Simulation summary

With rev-vdW-DF2//r²SCAN+rVV10, we obtain for the reaction O-WCl4* + BH3 → O-WHCl3* + BH2Cl (ligand swap with a co-reactant; following O-H* + WCl5 → O-WCl4* + HCl; the grafted W is bonded to one O and one OH of the surface) on α-cristobalite SiO2(101) with 4.9 single silanols per nm² (1.63 nm² cell) (remark: not checked against measurements) an adsorption energy before reaction (negative if bound) of -0.94 eV, a reaction energy (from the separated reactants to the separated products) of 0.09 eV, a reaction energy (from the separated reactants to the separated products, at the best site found) of 0.06 eV, a reaction energy (from the separated reactants to the adsorbed products, before desorption) of -0.65 eV and a desorption energy of the gaseous product of 0.74 eV.